{"formula": "(010)-oriented CNZr4 surface", "sg": "Cmmm", "case": "7.7 Å slab", "xc": "DFT (PBE)", "remark": "doubtful: it includes the strain energy of another functional's geometry", "surface energy [J/m²]": 1.88}
{"formula": "Na2MgSn", "sg": "P63/mmc", "case": "(10-10) surface, 13.0 Å film", "xc": "DFT (PBEsol)", "surface energy [J/m²]": 0.76}
{"formula": "Ru", "sg": "Fm-3m", "case": "(111) surface, 8.8 Å film", "xc": "MACE-MPA-0 (machine-learned potential)", "surface energy [J/m²]": 2.27}
{"formula": "Pd2Ni3", "sg": "C2/m", "case": "(001) surface, 10.9 Å film", "xc": "MEAM (force field)", "surface energy [J/m²]": 1.71}
{"formula": "(100)-oriented ordered Hf0.5Zr0.5O2 surface", "sg": "Cmmm", "case": "6.9 Å slab", "xc": "DFT (PBE)", "surface energy [J/m²]": 0.73}
{"formula": "rutile (O2Ti)", "case": "(110) surface, 9.6 Å slab", "observed": "O2Ti (rutile, P42/mnm): mean surface energy = 2.2 J/m² (anhydrous surface)", "xc": "DFT-LDA", "surface energy [J/m²]": 1.07}
{"formula": "(001)-oriented Co surface", "sg": "Fm-3m", "case": "3.5 Å slab", "observed": "Co (Fm-3m): mean surface energy = 1.95 J/m² (solid at melting point)", "xc": "revPBE", "remark": "doubtful: it includes the strain energy of another functional's geometry", "surface energy [J/m²]": 2.66}
{"formula": "(100)-oriented PdPtS2 surface", "sg": "P2/m", "case": "15.3 Å slab", "xc": "DFT (PBEsol)", "remark": "doubtful: it includes the strain energy of another functional's geometry", "surface energy [J/m²]": 0.70}